Computed values

At the GGA-PBEsol level, rhombohedral Cs₂B₂ZrO₆ (#166) (remark: doubtful: it relaxed to a cell whose proportions differ from the given one's by over 8%; without LO-TO splitting) shows a highest phonon wavenumber at q = 0 (without LO–TO splitting) of 1179 1/cm. According to GGA-PBEsol, tetragonal lead silicide (PbSi₃) (#115) (remark: without LO-TO splitting) has a highest phonon wavenumber at q = 0 (without LO–TO splitting) of 441 1/cm. According to HSE, tetragonal Y-Ag-Zn compound YAg₂Zn₂ (#139) ((110) biaxial strain, ε = +2.4%) (remark: without LO-TO splitting) has a highest phonon wavenumber at q = 0 (without LO–TO splitting) of 206 1/cm. At the r²SCAN level, monoclinic V-Ni compound VNi₅ (#12) (uniaxial strain ∥ [001]: +0.5%) (remark: without LO-TO splitting) shows a highest phonon wavenumber at q = 0 (without LO–TO splitting) of 284 1/cm.